Calculations on (H3O)Cd(HCl)I2Cl [C2/m] with r2SCAN+rVV10 yield an enthalpy of formation of -0.79 eV/atom.
With r2SCAN meta-GGA, we obtain for Ba3Ge2Si2Se [I4cm] an enthalpy of formation of -1.02 eV/atom.